Formula  System  Theory  Remark  Result
gas-phase dissociative ionization e⁻ + InCl(OEt) → InCl + OEt⁺ (rearranged) + 2 e⁻  -  r2SCAN-D4//ωB97X-D3(BJ)  not checked against measurements  thermochemical threshold at 0 K 7.53 eV
pristine RuAl(110)  C atom (bonded to 2 H, C and Zn, and to Ru of the surface; one of 2 alike) of intact adsorbed ZnEt2, θ = 1.00 nm⁻²  PBEsol ΔSCF on r2SCAN+rVV10 geometries  not checked against measurements; at best metastable, as a reacted form is lower  core-level C 1s binding-energy shift (relative to C bonded to 2 H, C and Zn in gaseous ZnEt2, after adding the adsorbate-free surface's work function) -1.00 eV
amorphous In-Ga-Zn oxide (In:Ga:Zn = 1:3:6)  Zn atom (bonded to 4 O at 1.91 to 2.11 Å), defect-free, quenched sample 2  r2SCAN  such values missed their lab check; a learned potential made the glass; the sign means little, as η is near 1  zinc-67 quadrupolar coupling C_Q 18.4 MHz; electric-field-gradient (EFG) asymmetry η 0.98
product complex for SiCl(CH₃)₃ + Si(OH)(OSiH₃)₃ → Si(OH)(CH₃)₃ + SiCl(OSiH₃)₃ in the gas phase  singlet; second reactant: a molecular model of a lone silanol; surface modeled: silica  r2SCAN-D4//ωB97X-D3(BJ)  not checked against measurements  relative enthalpy at 298 K (vs. separated reactants) -1.5 kJ/mol